[HSE12s] Sb3Se4 (R-3m), free-standing 2D crystal, number of layers: 1: DOS near EF (about ±0.2 eV) = 0.350 states/eV per atom
[DFT (PBEsol)] CaHgSn (10-10) (P63mc), 12.5 Å thick film: DOS near EF (about ±0.2 eV) = 0.425 states/eV per atom
[r2SCAN+SOC] Pd2AuSn4 (10-11) (R-3m), 3.7 Å thick film: DOS near EF (about ±0.2 eV) = 0.657 states/eV per atom
[HSE12s] AuCu2Sn3 (10-10) (P-3m1), 7.3 Å thick film: DOS near EF (about ±0.2 eV) = 0.451 states/eV per atom